* CO2 adsorbed on Ru/Si-terminated CsCl-type RuSi(110) precovered with 6.2 CO per nm², 0.97 nm² cell: rev-vdW-DF2 (remark: this method missed its lab check on clean surfaces) ΔE_ads (negative for stable adsorption) -0.21 eV, change in adsorption energy relative to the clean surface (positive = weaker binding) -0.04 eV
* Pt(MeCp)Me3 adsorbed on bare Si(100), with buckled dimers (p(2×2)), coverage 0.85 per nm², intact: RPBE-D3//r²SCAN+rVV10 (remark: the same calculation in r2SCAN+rVV10 missed its lab check; partly dissociated, with a bond stretched by over 18%; at best metastable, as a reacted form is lower in r2SCAN+rVV10) binding energy to the surface (negative if bound) -2.65 eV
* trimethylsilyl chloride adsorbed on the bare (100) surface of TaC, adsorbed without dissociation, 0.78/nm²: vdW-DF2 (remark: the same calculation in r2SCAN+rVV10 missed its lab check; at best metastable, as a reacted form is lower in r2SCAN+rVV10) binding energy to the surface (negative if bound) -0.51 eV
* MoO2I2 adsorbed on Mo(321) already carrying 7.2 CO adsorbates per square nanometre, cell cross-section 1.11 nm^2: rev-vdW-DF2 (remark: this method missed its lab check on clean surfaces; the layer rearranges into a higher form than its reference, and a lower one may exist; it may split as it lands) ΔE_ads (negative for stable adsorption) -4.69 eV, change in adsorption energy relative to the clean surface (positive = weaker binding) 2.38 eV